Simulation summary

At the revPBE level, a (10$\bar{1}$0)-oriented surface of Al$_{5}$W (space group #182) (12.6-Å-thick slab) shows a density of states within about 0.2 eV of the Fermi energy of 0.332 states/eV per atom.
According to PBEsol, Al substituting for Ti in Na2TiMoO6 (space group R3) (1 in 4) (remark: doubtful) has a net spin magnetisation per cell of 0.333 μ_B and a largest on-site spin moment of 0.028 μ_B.
According to LDA, a (11$\bar{2}$0)-oriented surface of CGe$_{6}$Si (space group #156) (7.6-Å-thick slab) (remark: doubtful) has a work function of 4.33 eV.
When bulk SnO2 (rutile, P42/mnm) is measured, the band gap is 3.5 eV. According to PBE, a (0001)-oriented surface of SnO$_{2}$ (tin dioxide) (space group #154) (12.8-Å-thick slab) has a computed electronic band gap of 1.47 eV.